Computed values

RPBE//rev-vdW-DF2 predicts that the reaction TiCl4* + AlCl3* → AlCl4* + TiCl3* on Al-terminated Al3Ti(110) (remark: the program warned about an electronic state; close to its periodic image, so may depend on the cell's size; only an estimate, as no saddle converged) has an E_act vs. separately adsorbed reactants of 1.34 eV.

rev-vdW-DF2 gives the reaction of adsorbed TaF5 with adsorbed Si to form adsorbed TaF4 and adsorbed SiF on the Si-terminated (10-12) facet of TaSi2 (remark: this method missed its lab check) an E_act vs. separately adsorbed reactants of 0.65 eV.

RPBE//rev-vdW-DF2 gives the Langmuir–Hinshelwood step H* + Sc(CH3CH(CH2)CH3)Cl2* → CH3CH(CH3)CH3* + ScCl2* on Al3Sc(111) (Al/Sc-terminated) (remark: the saddle is only one stage's, and another may be higher; DFT didn't follow the whole path) an E_act vs. separately adsorbed reactants of 0.75 eV.

r2SCAN+rVV10//rev-vdW-DF2 predicts that the surface reaction HCOOH(ads) + O(ads) → HCOO(ads) + OH(ads) on Mo(110) (remark: the same calculation in rev-vdW-DF2 missed its lab check) has an E_act vs. separately adsorbed reactants of 0.23 eV.

RPBE//rev-vdW-DF2 gives the surface reaction CH3OH(ads) + O(ads) → CH3O(ads) + OH(ads) on Ru(10-15) (remark: the barrier may be too low, as DFT didn't follow the whole path) an E_act vs. separately adsorbed reactants of 0.65 eV.

r2SCAN+rVV10//rev-vdW-DF2 predicts that the surface reaction Ir(CH2CHCH2)(ads) + O(ads) → Ir(CH2CHCH)(ads) + OH(ads) on Ir(111) (remark: the same calculation in rev-vdW-DF2 missed its lab check) has an E_act vs. separately adsorbed reactants of 1.46 eV.

r2SCAN+rVV10//rev-vdW-DF2 predicts that the Langmuir–Hinshelwood step cyclo[C(O)CH2CH2CHCHCH2CH2CH](a) + O(a) → cyclo[C(O)CH2CHCHCHCH2CH2CH](a) + OH(a) over Cu(111) (remark: the same calculation in rev-vdW-DF2 missed its lab check) has an E_act vs. separately adsorbed reactants of 0.51 eV.

optB88-vdW//rev-vdW-DF2 predicts that the reaction Al(C2H5)* + H* → Al* + C2H6* on Al/Ir-terminated IrAl(110) (remark: the same calculation in rev-vdW-DF2 missed its lab check) has an E_act vs. separately adsorbed reactants of 1.91 eV.

rev-vdW-DF2 predicts that the reaction Rh(C2H4)2(Cp)* + O* → Rh(cyclo[CCHCHCHCH])(C2H4)2* + OH* on Rh(111) precovered with 5.1 O per nm² (1.57 nm² cell) (remark: this method missed its lab check on clean surfaces' barriers) has an E_act vs. separately adsorbed reactants of 1.03 eV.

RPBE//rev-vdW-DF2 gives the reaction MoCl5* + SiI3* → MoCl4* + SiClI3* on Si-terminated tetragonal MoSi2(112) (remark: close to its periodic image, so may depend on the cell's size; a much lower path may exist; only an estimate, as no saddle converged; further bonds break past the saddle) an E_act vs. separately adsorbed reactants of 1.80 eV.

rev-vdW-DF2 predicts that the reaction Ti(CH3CH(CH3)O)2(NH2)* + H* → Ti(CH3CH(CH3)O)(NH2)* + CH3CH(CH3)OH* on N/Ti-terminated TiN(100) (remark: this method missed its lab check; the saddle is only one stage's, and another may be higher; DFT didn't follow the whole path) has an E_act vs. separately adsorbed reactants of 1.48 eV.

rev-vdW-DF2 gives the surface step Rh(C2H5)(PF3)2* + H* → Rh(PF3)2* + C2H6* on the Al/Rh-terminated (110) face of RhAl (remark: this method missed its lab check) an E_act vs. separately adsorbed reactants of 0.42 eV.